DFT results

[r2SCAN on HSE06 geometries] 4H-SiC, Mg(Si), 4H polytype, charge +1, spin 3/2, on the quasi-cubic site of Si, about C3v symmetry, nucleus: C with 4 Si at 1.88 to 1.90 Å, 2.91 Å from the atom with the most spin, mean of 6 alike (remark: in a test radical the isotropic part was over 25% off the all-electron value): carbon-13 contact hyperfine coupling = 4.92 MHz, axial component b of the carbon-13 hyperfine tensor (A∥ = a + 2b) = 2.40 MHz